Simulation summary

Task: estimate the r2SCAN meta-GGA result for Ag [Fm-3m] (in tension along [100], other stresses relaxed).
Answer: lowest phonon frequency (over a small supercell's wavevectors without the translations, negative if imaginary, at 7.5% tensile strain) 1.50 THz and lowest phonon frequency (over a small supercell's wavevectors without the translations, negative if imaginary, at 10% tensile strain) 1.24 THz

Q: What does HSE06 ΔSCF give for a Si atom (bonded to 4 Si at 2.35 to 2.56 Å; 3.5 Å from the defect's centre; 7.6 Å into the Si from the interface) at a Si vacancy (charge 0; 7.7 Å into the Si from the interface) in a stack of SiO₂/Si(001) stack compressed biaxially by 1.5% (remark: atoms' shifts narrowly missed their lab check; one small model of the interface; the frozen core made Si's shifts 12% too large in test molecules)?
A: The core-level Si 2p binding-energy shift (relative to the mean line inside the Si without the defect) is 0.21 eV.

Q: What does optB88-vdW//rev-vdW-DF2 give for Al(CH₃)₃ on EtCp-covered Al/Ni-terminated NiAl(110) (3.0 EtCp per nm²) (1.64 nm² cell) (remark: the same calculation in rev-vdW-DF2 missed its lab check on clean surfaces; it may split as it lands)?
A: The adsorption energy (negative if bound) is -0.94 eV.

Q: What does RPBE//rev-vdW-DF2 give for CO-precovered Ru(101̄5) (8.9 CO per nm²) with adsorbed CH₃OH (1.35 nm² cell) (remark: the same calculation in rev-vdW-DF2 missed its lab check on clean surfaces; the search may have missed a lower arrangement of the layer)?
A: The adsorption energy (negative if bound) is 0.27 eV and the change in adsorption energy from the clean surface (positive if weaker) is 0.68 eV.

Q: What does RPBE//rev-vdW-DF2 give for CH₂C(CH)N adsorbed on Al/Cu-terminated η2-CuAl (001) (b < c < a axis convention) (remark: the same calculation in rev-vdW-DF2 missed its lab check; the surface itself rearranges)?
A: The formation energy (against CH4(g), NH3(g) and H2(g)) is 4.80 eV.

Task: estimate the r2SCAN meta-GGA result for Fd-3m diamond containing 5.5×10²¹ cm⁻³ of substitutional As (3.12% of all C sites) (periodic array of neutral dopants, at the undoped r2SCAN lattice, no spin-orbit coupling) (remark: not checked against measurements).
Answer: Fermi level above the conduction band edge (undoped host with as many electrons in rigid bands) 0.642 eV and density of states at the Fermi level (undoped host with as many electrons in rigid bands) 1.5e+22 per eV per cm³

Task: estimate the PBE0-D3(BJ)//ωB97X-D3(BJ) result for the gas-phase ligand-exchange reaction RhCl₃ + SiH₂Cl₂ → RhHCl₂ + SiHCl₃ (remark: not checked against measurements; a ground state's spin is unsure).
Answer: activation enthalpy at 298 K (from separated reactants, singlet path) -83.5 kJ/mol

Task: estimate the r2SCAN-D4//ωB97X-D3(BJ) result for the gas-phase ligand exchange PtF6 + TiCl4 → PtClF5 + TiCl3F (remark: not checked against measurements; strong spin-orbit coupling is left out).
Answer: activation enthalpy at 298 K (from separated reactants, triplet path) 0.3 kJ/mol